Formula	Space group	System	Functional	Electron affinity [eV]
ZnSiN2	R3m	(11-20) surface, 4.6 Å film	PW91	4.4